Calculated properties

We ran DFT (PBEsol) on Zn_In (next to 8 In, 2 La and 2 Y) in LaYIn6 (P4/mmm, tetragonal) (1-in-24 replacement) and found that its energy of substitution is 0.49 eV.
We ran r²SCAN-L on Sc_In in rock-salt InAs (1-in-16 replacement) (remark: doubtful: it includes the strain energy of another functional's geometry) and found that its energy of substitution is -2.10 eV.
When Re_Cr in L12-ordered CrPt3 (1-in-8 replacement) is calculated with r²SCAN+rVV10 (remark: doubtful), the energy of substitution is 0.89 eV.
We ran r²SCAN+rVV10 on Sn_Bi in Cu2InBi2Se2O4 (I4/mmm, tetragonal) (1-in-8 replacement) and found that its energy of substitution is 0.05 eV.
We ran r²SCAN+SOC on I_S (site 3 of 8) in NbSn3S8 (P3m1, trigonal) (1-in-24 replacement) (remark: doubtful: it includes the strain energy of another functional's geometry) and found that its energy of substitution is 0.88 eV.
When Pt_Ga in Ga2Te5 (I4/m, tetragonal) (1-in-8 replacement) is calculated with rev-vdW-DF2 (remark: doubtful: it includes the strain energy of another functional's geometry), the energy of substitution is 1.93 eV.
When In substituting for Pb in Ca5Pb3 (P63/mcm) (1 in 12) is calculated with r²SCAN+SOC (remark: doubtful: it includes the strain energy of another functional's geometry), the energy of substitution is 0.62 eV.
When N_O (next to 3 Al and 1 Mg) in Mg2GaAl3O8 (R3m, rhombohedral) (1-in-32 replacement) is calculated with r²SCAN+rVV10, the energy of substitution is 6.20 eV.
We ran HSE06 hybrid DFT on Zn_Al in MoAl (Fd-3m, cubic) (1-in-16 replacement) and found that its energy of substitution is 0.95 eV.
We ran PET-OMat-S (machine-learned potential) on Ni substituting for Zn (next to 4 Ag and 8 Zn) in Ag4Zn5 (I4/mmm) (1 in 15) and found that its energy of substitution is -0.03 eV.
When In substituting for Zn in BaPtZn (P63/mmc) (1 in 12) is calculated with MS-B86bl (remark: doubtful: it includes the strain energy of another functional's geometry), the energy of substitution is 0.12 eV.
When Zn_Fe in FeCo2Ga (Fm-3m, cubic) (1-in-8 replacement) is calculated with PET-OMat-S (machine-learned potential), the energy of substitution is 0.27 eV.
We ran DFT-LDA on Al_Pt in Cu3Au-type Pt3Sn (1-in-24 replacement) (remark: doubtful: it includes the strain energy of another functional's geometry) and found that its energy of substitution is -0.52 eV.
We ran r2SCAN meta-GGA on P substituting for Se in Y2CdSe4 (I41/amd) (1 in 16) (remark: doubtful: it includes the strain energy of another functional's geometry) and found that its energy of substitution is 2.84 eV.
When W_Nb in NiNbP2 (P6_3/mmc, hexagonal) (1-in-8 replacement) is calculated with r²SCAN-L, the energy of substitution is 1.06 eV.
We ran r2SCAN meta-GGA on Ga_Si (next to 3 Mo, 5 Si and 2 W) in W3MoGe2Si6 (C2/m, monoclinic) (1-in-18 replacement) and found that its energy of substitution is 0.43 eV.
When Sr_Ca (site 1 of 2) in Ca2RuAgO6 (R3, rhombohedral) (1-in-14 replacement) is calculated with r2SCAN meta-GGA, the energy of substitution is 0.20 eV.
When Zn_In in MgCu4In (F-43m, cubic) (1-in-4 replacement) is calculated with MACE-MPA-0 (machine-learned potential), the energy of substitution is 0.30 eV.
We ran PET-OMat-S (machine-learned potential) on Hf substituting for Al in AlSb (F-43m) (1 in 27) and found that its energy of substitution is 1.19 eV.
We ran HSE06 hybrid DFT on Ga_Zn in TiCu4ZnAl2 (P4/mmm, tetragonal) (1-in-4 replacement) and found that its energy of substitution is 0.13 eV.
We ran GAM on Ta_Hf in CuBiHfS4 (Imma, orthorhombic) (1-in-4 replacement) and found that its energy of substitution is 2.45 eV.
When In_Cu in delafossite CuAlO2 (R-3m, rhombohedral) (1-in-7 replacement) is calculated with PET-OMAD-S (machine-learned potential), the energy of substitution is 0.77 eV.
When Cd substituting for B in NaBTiO4 (I-4) (1 in 5) is calculated with r2SCAN meta-GGA, the energy of substitution is 6.43 eV.
We ran BEEF-vdW on Ta_W (site 1 of 2) in ordered W0.8Mo0.2C (P-6m2, hexagonal) (1-in-16 replacement) (remark: doubtful: it includes the strain energy of another functional's geometry) and found that its energy of substitution is -0.15 eV.